Calculated properties

| formula | symmetry | functional | density of states within about 0.4 eV of the Fermi level [states/eV per atom] |
|---|---|---|---|
| Sn3TeSe3 | P21/m, no. 11 | r2SCAN+rVV10+SOC | 0.351 |
| Ta3Mo5 | Im-3m | rev-vdW-DF2 | 0.596 |